When TaRu3Ge2 in P4/mmm is calculated with GGA-PBEsol (remark: without LO-TO splitting), the maximum zone-center phonon frequency (no LO-TO splitting) is 263 cm⁻¹.
We ran GGA-PBEsol on Nb2CoAl3 in P63/mmc (remark: without LO-TO splitting) and found that its maximum zone-center phonon frequency (no LO-TO splitting) is 528 cm⁻¹.
We ran EAM (force field) on Ti4CuAl3 in R3m, rhombohedral (remark: without LO-TO splitting) and found that its maximum zone-center phonon frequency (no LO-TO splitting) is 284 cm⁻¹.
When Rh2Ni3 in R-3m, rhombohedral is calculated with r²SCAN (remark: doubtful; without LO-TO splitting), the maximum zone-center phonon frequency (no LO-TO splitting) is 274 cm⁻¹.
When FeRh2Pt in I-4m2, tetragonal is calculated with SevenNet-0 (machine-learned potential) (remark: without LO-TO splitting), the maximum zone-center phonon frequency (no LO-TO splitting) is 196 cm⁻¹.
We ran GGA-PBEsol on LaAlWO6 in P312, trigonal (remark: without LO-TO splitting) and found that its maximum zone-center phonon frequency (no LO-TO splitting) is 804 cm⁻¹.
We ran EAM (force field) on FeNi5 in Pmmm, orthorhombic (remark: without LO-TO splitting) and found that its maximum zone-center phonon frequency (no LO-TO splitting) is 411 cm⁻¹.
When Hf2CuGa2 in P4/mbm, tetragonal is calculated with PET-OMAD-S (machine-learned potential) (remark: without LO-TO splitting), the maximum zone-center phonon frequency (no LO-TO splitting) is 253 cm⁻¹.